one additional H atom incorporated in an amorphous Ti<sub>60</sub>Ni<sub>40</sub> matrix, in one cell, at the highest saddle of the easiest endless path, with nearby atoms Ni 1.63, Ni 1.65, Ti 1.93, Ti 2.22, Ti 2.32 Å away
functional: r2SCAN
remark: a learned potential made the glass
imaginary vibrational frequency of H in the fixed host (lowest of three modes): 377 cm⁻¹
frozen-host H vibrational frequency ν<sub>2</sub> (second of three in ascending order): 1065 cm⁻¹
highest of the three H vibrational frequencies with host atoms fixed: 1521 cm⁻¹